DFT results

- Cs₂Li₂ThTe₄ [C2/m]: r2SCAN+rVV10 shifted to the HSE06 gap n(589 nm) at 6° from c 2.56, refractive index at 589 nm for light polarized almost perpendicular to the bc plane 2.66, b-axis refractive index at 589 nm 2.75
- C₁₁H₁₅N₃O₂ [C2/c]: r2SCAN+rVV10 shifted to the HSE06 gap n(589 nm) at 21° from c 1.59, b-axis refractive index at 589 nm 1.87, 589 nm refractive index along an indicatrix axis inclined at 17° to a 2.28
- C₄H₄KN₃O₅ [P2₁/c]: r2SCAN+rVV10 shifted to the HSE06 gap n(589 nm) at 22° from c 1.45, b-axis refractive index at 589 nm 1.78, 589 nm refractive index along an indicatrix axis inclined at 27° to a 1.79
- Ba2Sc2O5 [Pnma]: r2SCAN shifted to the HSE06 gap refractive index n along [100] at λ = 589 nm 1.97, b-axis refractive index at 589 nm 2.00, RI at 589 nm (along c) 1.97
- Ac₂MgCrO₆ [P2₁/c]: r2SCAN+U shifted to the HSE06 gap b-axis refractive index at 589 nm 2.22, 589 nm refractive index along an indicatrix axis inclined at 6° to a 2.23, index of refraction at 589 nm almost perpendicular to the ab-plane 2.36
- LiFe₂I₂Br₆ [P1̄]: r2SCAN+U+rVV10 shifted to the HSE06 gap 589 nm refractive index along an indicatrix axis inclined at 52° to a 2.13, n(589 nm) at 38° from c 2.41, refractive index n at 45° from [010] (λ = 589 nm) 2.75
- PbBi₂Fe₂TiO₉ [Cmm2]: r2SCAN+U shifted to the HSE06 gap refractive index n along [100] at λ = 589 nm 2.45, b-axis refractive index at 589 nm 2.47, RI at 589 nm (along c) 2.44
- C14H7N3O6 [P2/c]: r2SCAN+rVV10 shifted to the HSE06 gap index of refraction at 589 nm almost perpendicular to the ab-plane 1.72, 589 nm refractive index along an indicatrix axis inclined at 6° to a 1.90, b-axis refractive index at 589 nm 2.08
- Cs₂Cd(SeO₃)₂ [R3̄m]: r2SCAN shifted to the HSE06 gap refractive index for 589 nm light polarised normal to the c axis 1.87, RI at 589 nm (along c) 1.74
- Cs₄HoY₃Se₈ [R3̄m]: r2SCAN+rVV10 shifted to the HSE06 gap refractive index for 589 nm light polarised normal to the c axis 2.45, RI at 589 nm (along c) 2.36
- GdAgW₂O₈ [C2/m]: r2SCAN shifted to the HSE06 gap b-axis refractive index at 589 nm 2.18, n(589 nm) at 19° from c 2.19, 589 nm refractive index along an indicatrix axis inclined at 18° to a 2.23
- Bi₄V₂O₁₁ [Cm]: r2SCAN shifted to the HSE06 gap 589 nm refractive index along an indicatrix axis inclined at 16° to a 2.40, n(589 nm) at 15° from c 2.43, refractive index n at 3° from [010] (λ = 589 nm) 2.43
- InTiVBr₆ [C2]: r2SCAN+U+rVV10 shifted to the HSE06 gap n(589 nm) at 30° from c 2.44, b-axis refractive index at 589 nm 2.45, 589 nm refractive index along an indicatrix axis inclined at 30° to a 2.52
- C₁₆H₂₃N₃O₆ [P1]: r2SCAN+rVV10 shifted to the HSE06 gap 589 nm refractive index along an indicatrix axis inclined at 51° to a 1.56, refractive index n at 45° from [010] (λ = 589 nm) 1.76, n(589 nm) at 35° from c 2.04
- BaPtS₆ [P1̄]: r2SCAN+rVV10 shifted to the HSE06 gap refractive index n at 26° from [010] (λ = 589 nm) 2.24, 589 nm refractive index along an indicatrix axis inclined at 19° to a 2.57, n(589 nm) at 16° from c 2.85
- BaCoNbO₅ [C2/c]: r2SCAN+U shifted to the HSE06 gap n(589 nm) at 28° from c 2.20, b-axis refractive index at 589 nm 2.33, 589 nm refractive index along an indicatrix axis inclined at 49° to a 2.36
- ZnScInTe₃ [Cmcm]: r2SCAN+rVV10 shifted to the HSE06 gap refractive index n along [100] at λ = 589 nm 4.38, b-axis refractive index at 589 nm 4.14, RI at 589 nm (along c) 4.43
- TlFe2Br8 [C2/m]: r2SCAN+U+rVV10 shifted to the HSE06 gap n(589 nm) at 37° from c 2.48, 589 nm refractive index along an indicatrix axis inclined at 29° to a 2.08, b-axis refractive index at 589 nm 2.22
- TlPuGeS₃ [P2₁/m]: r2SCAN+rVV10 shifted to the HSE06 gap 589 nm refractive index along an indicatrix axis inclined at 32° to a 2.93, n(589 nm) at 43° from c 3.17, refractive index at 589 nm nearly normal to the ac plane 3.39
- Rb2FeIF6 [I4/mmm]: r2SCAN+U shifted to the HSE06 gap refractive index for 589 nm light polarised normal to the c axis 1.55, RI at 589 nm (along c) 1.71
- GaV₂O₆ [Cm]: r2SCAN+U shifted to the HSE06 gap b-axis refractive index at 589 nm 2.14, 589 nm refractive index along an indicatrix axis inclined at 12° to a 2.24, n(589 nm) at 17° from c 2.34
- CaHgI4 [P2/m]: r2SCAN+rVV10 shifted to the HSE06 gap refractive index at 589 nm for light polarized almost perpendicular to the bc plane 2.45, b-axis refractive index at 589 nm 2.47, n(589 nm) at 5° from c 2.49
- LiMn(AsO₄)(CO₃) [P2₁]: r2SCAN+U shifted to the HSE06 gap refractive index at 589 nm for light polarized almost perpendicular to the bc plane 1.85, b-axis refractive index at 589 nm 1.88, n(589 nm) at 8° from c 2.09
- RbLiBe₂Br₆ [R3̄]: r2SCAN+rVV10 shifted to the HSE06 gap refractive index for 589 nm light polarised normal to the c axis 1.74, RI at 589 nm (along c) 1.64